Computed values

crystal & symmetry & case & method & electron affinity [eV] & lab value \\
\hline
Ag₂Co₃P₄O₁₄(001) & P1̄ & terminated by O over Ag, from the bulk band edges & HSE06 & 3.44 & - \\
MgB₂C₂(110) & Pnnm & terminated by B over C and B, from the bulk band edges & r²SCAN & 2.19 & - \\
C16H12NiO12 & P-1 & (102) surface, ending in H over half a plane of H, O, O and CO2, from the bulk band edges & HSE06 & 3.68 & - \\
CaSr₅O₆(111) & C2/m & terminated by Sr₂O₂ over SrCaO₂, from the bulk band edges & r²SCAN & 0.14 & - \\
BeZnTe₂(101) & I4̄2d & terminated by a half-occupied layer of Zn over Te, from the bulk band edges & r²SCAN+rVV10 & 3.08 & - \\
rubidium magnesium chloride (RbMgCl₃) & P6₃/mmc & (101̄1) slab, terminated by Cl (out of RbCl₃) over RbCl, from the bulk band edges & HSE06 & 1.34 & - \\
KF·2H₂O(110) & Pmc2₁ & terminated by H over 2 O, from the bulk band edges & HSE06 & 0.33 & - \\
high quartz (silicon dioxide) & - & (112̄2) slab, terminated by O over Si, from the bulk band edges & r²SCAN & 2.76 & SiO2 (amorphous): electron affinity 0.9 eV (300 K, approximate) \\